According to DFT (r2SCAN), EuAg15BeAl7B8O32 in P1 has an atomic volume of 11 Å³/atom.
According to r²SCAN+rVV10, LiNb2S4 in R-3m has a calculated band-gap energy of 0.0 eV.
According to DFT (r2SCAN), RaHfN2 in Pbca has a high-frequency dielectric constant ε∞ (r2SCAN) of 5.90.
According to DFT (r2SCAN), the Y6Pt7Cu (3-1-21) surface in R-3 has a surface energy of 1.3 J m-2.